Calculated properties

Compound; Symmetry; Case; Theory; Remark; Result
rock-salt SnSe; Fm-3m; W substituting for Sn, 1 in 16; AM05; doubtful: the moment doesn't fit the electron count, so bands are partly filled on this k-mesh; "net spin magnetic moment per cell 2.853 μB; maximum local spin moment 1.823 μB"
Ti3Al2; R-3m; Ta substituting for Ti (next to 6 Al and 8 Ti), 1 in 21; DFT-r2SCAN; -; "length of lattice vector a 4.483 angstrom; c-axis lattice parameter 14.22 angstrom; mean dopant-site bond length (CN = 14) 2.979 angstrom; volume change per atom -0.044 %"
Ti4Pt4Ge3Si; No. 160; -; HISS; -; "computed maximum bandgap in the neighbourhood of the Fermi energy 1.766 eV; computed energy gap between occupied and unoccupied states 1.766 eV"
Na3AlF6; P21/c; neutral F vacancy (site 1 of 3), 40-atom cell, from the pure elements; DFT-PBEsol; -; energy of formation 6.60 eV
orthorhombic CsMnO4(001) surface; No. 62; 7.9 Å thick film; DFT-HSE06; -; computed band-gap energy 3.78 eV
SmTl; Pm-3m; (110) surface, 13.7 Å film; DFT-PBEsol; -; "average nearest-neighbor distance ⟨dNN⟩ 3.325 angstrom; slab thickness between the outermost nuclei 10.96 angstrom; shortest interatomic distance 3.306 angstrom"
Cs4Sb2O5; No. 8; neutral vacancy on the Sb sublattice (site 2 of 2), 44-atom cell, chemical potentials of the pure elements; DFT-PBEsol; -; energy of formation 7.26 eV
In5P3As2; C2; -; DFT-PBEsol; -; "VRH shear modulus G 29.94 GPa; Young's modulus (Voigt–Reuss–Hill average) 77.41 GPa; ν_VRH 0.293; estimated Vickers hardness (empirical correlation) 4.521 GPa; longitudinal acoustic velocity (polycrystalline average) 4.464 km/s"
HgZn2Se2Te; P3m1; neutral Zn vacancy (next to 1 Se and 3 Te), 24-atom cell; DFT-r2SCAN; -; "average displacement of first-nearest-neighbor atoms away from the defect site -0.134 angstrom; maximum host-atom displacement 0.136 angstrom"
RhNbO4 (rhodium niobium oxide); No. 109; -; DFT-PBEsol; -; volume per atom 11.1 Å3/atom
Ba2MgO3 (barium magnesium oxide); No. 15; (001) surface plane, 6.2 Å thick film; DFT-PBEsol; -; ionisation energy 4.21 eV
VW intermetallic; No. 74; -; mBEEF; -; "DOS within ~0.2 eV of EF 0.806 states/eV per atom; average vF 4.773 10⁵ m/s"
Ga2Te5 (gallium telluride); No. 36; two-dimensional (2D) nanosheet, 2 layers thick; r2SCAN+D3(BJ); doubtful; ionisation energy 5.09 eV
HgZnTe2 (mercury zinc telluride); No. 1; neutral vacancy on the Te sublattice (site 1 of 6), 24-atom cell, chemical potentials of the pure elements; DFT-r2SCAN; -; energy of formation 1.75 eV
Sc2Fe3Cu; P63/mmc; (10-10) surface, 12.5 Å film; DFT-HSE06; -; computed band-gap energy 0.00 eV
CaLaCuGa; -; (110) film, about 10 Å thick; HISS; -; DOS within ~0.2 eV of EF 0.324 states/eV per atom